Computed values

Task: estimate the AM05 result for CoNi₃Sn₄ (No. 146).
Answer: electronic DOS g(EF) 0.557 states/eV per atom

Task: estimate the PBE+D3(BJ) result for SnMoSe2S2 (P-6m2).
Answer: electronic DOS g(EF) 0.295 states/eV per atom